Calculated properties

Crystal & System & Functional & Remark & Result \\
\hline
S substituting for Si at the coincidence interface of tetragonal WSi2(110) with Si-terminated 3C-SiC(111) & substituting on the most compressed Si site, one solute atom per 0.71 nm², matched at 4:9 surface cells, rotated by 0.2°, SiC strained by -1.7% and -2.5% & DFT (r2SCAN) & not checked against measurements; an idealized interface, with no sites tried inside the SiC & bulk-to-segregation-site energy difference for the solute, substitutional in bulk WSi$_2$ as reference (negative = exothermic segregation) -1.45 eV \\
Cu replacing Si at the (114)[1$\bar{1}$0] STGB in C11b WSi$_2$ & substituting for Si 2.6 Å from the boundary plane, one solute atom per 0.82 nm² & DFT (r2SCAN) & not checked against measurements & bulk-to-segregation-site energy difference for the solute, substitutional in bulk WSi$_2$ as reference (negative = exothermic segregation) -0.60 eV \\
B in place of Si at the WSi$_2$(110) (tetragonal) / TaN(0001) (WC-type, Ta-terminated) coincidence interface & substituting on the most compressed Si site, one solute atom per 0.71 nm², matched at 4:9 surface cells, rotated by 0.2°, TaN strained by 3.1% and 2.3% & DFT (r2SCAN) & not checked against measurements; an idealized interface, with no sites tried inside the TaN & bulk-to-segregation-site energy difference for the solute, substitutional in bulk WSi$_2$ as reference (negative = exothermic segregation) -0.24 eV \\
Si-site As at the commensurate tetragonal WSi$_2$(110)/TiN(111) heterointerface, Ti-terminated on the TiN side & one solute atom per 0.71 nm², matched at 4:9 surface cells, rotated by 0.2°, TiN strained by 1.2% and 0.4% & RPBE & not checked against measurements; an idealized interface, with no sites tried inside the TiN & lowest segregation energy, referenced to a substitutional site in bulk WSi$_2$ (negative values favour segregation) -0.60 eV \\